ωB97M-V//r2SCAN+rVV10 predicts that the reaction O-H* + HfCl4 → O-HfCl3* + HCl (first ligand exchange) on α-quartz SiO2(10-10) with 7.6 vicinal silanols per nm² (1.31 nm² cell) (remark: not checked against measurements) has a reactant adsorption energy (negative if bound) of -1.06 eV, an overall reaction energy, from separated reactants to separated products of -0.51 eV, a best-site reaction energy including product desorption, from separated reactants to separated products (best of the sites found) of -0.69 eV, an energy change from separated reactants to products still adsorbed on the surface of -0.38 eV and a desorption energy of the gas-phase product of -0.13 eV.

RPBE//r2SCAN+rVV10 predicts that the reaction PH3(g) + H* → PH2* + H2(g) (exchange with a surface group; the two bonds swap partners) at a surface Si atom on Si(001)-(2×1)-H surface with the in-plane lattice strained −1.5% from its unstrained value (2.29 nm² surface cell) (remark: not checked against measurements) has a reactant adsorption energy (negative if bound) of 0.22 eV, an overall reaction energy, from separated reactants to separated products of -0.05 eV, an energy change from separated reactants to products still adsorbed on the surface of -0.04 eV and a desorption energy of the gas-phase product of -0.01 eV.